Cr$_2$GaN (space group R3m, rhombohedral) was studied in GAM, where its N(E) within ~0.2 eV of E$_F$ equals 0.822 states/eV per atom, its average Fermi velocity equals 1.891 10⁵ m/s and its electron spin polarization in an energy window around E$_F$ equals 39.04 %. Within optB88-vdW, the Mo$_2$Rh$_2$Pt$_5$ (100) surface (space group C2/m, monoclinic) (film 16.5 angstroms in thickness) is found to have a N(E) within ~0.2 eV of E$_F$ of 0.956 states/eV per atom. Within HSE06, a slab cut parallel to the (100) plane of MnNi$_4$Ge (around 11 Å in thickness, indices relative to the ordered structure's axes, outermost Ni exchanged for Au) is found to have a N(E) within ~0.2 eV of E$_F$ of 0.236 states/eV per atom, an electron spin polarization in an energy window around E$_F$ of 8.04 % and a largest single-site spin moment (m$_{max}$) of 4.110 Bohr magnetons. the Mg$_4$SnSb (101) surface (space group P4/mmm, tetragonal) (film 7.8 angstroms in thickness) was studied in r²SCAN, where its N(E) within ~0.2 eV of E$_F$ equals 0.190 states/eV per atom. Within r²SCAN, the Ru$_4$RhPt$_3$ (110) surface (space group P4mm, tetragonal) (film 7.6 angstroms in thickness) is found to have a N(E) within ~0.2 eV of E$_F$ of 1.300 states/eV per atom. the MgCo$_2$B$_2$ (100) surface (space group I4/mmm, tetragonal) (film 6.9 angstroms in thickness) was studied in LDA, where its N(E) within ~0.2 eV of E$_F$ equals 0.411 states/eV per atom. Within r²SCAN, the MnGe$_2$ (101) surface (space group I4/mcm, tetragonal) (film 13.2 angstroms in thickness) is found to have a N(E) within ~0.2 eV of E$_F$ of 0.424 states/eV per atom, an electron spin polarization in an energy window around E$_F$ of -17.74 % and a largest single-site spin moment (m$_{max}$) of 3.505 Bohr magnetons. Within PBEsol, the Ti$_6$C$_5$O (010) surface (space group C2/m, monoclinic) (film 9.1 angstroms in thickness) is found to have a N(E) within ~0.2 eV of E$_F$ of 0.480 states/eV per atom. Within HSEsol, Zr$_2$O (space group Pnnm, orthorhombic) is found to have a N(E) within ~0.2 eV of E$_F$ of 0.286 states/eV per atom. Within r²SCAN, the Pd$_3$NiZn$_2$ (010) surface (space group Cmmm, orthorhombic) (film 12.7 angstroms in thickness) is found to have a N(E) within ~0.2 eV of E$_F$ of 0.446 states/eV per atom, an electron spin polarization in an energy window around E$_F$ of -35.09 % and a largest single-site spin moment (m$_{max}$) of 1.032 Bohr magnetons. The (110) surface of MgScRhPt (space group F-43m) (8.9 Å film) was studied in HSE06 (remark: doubtful), where its N(E) within ~0.2 eV of E$_F$ equals 0.313 states/eV per atom. the SrMg$_2$Zn$_2$In$_2$ (11$\bar{2}$0) surface (space group R$\bar{3}$m, rhombohedral) (film 11.5 angstroms in thickness) was studied in PBEsol (remark: doubtful), where its N(E) within ~0.2 eV of E$_F$ equals 0.472 states/eV per atom.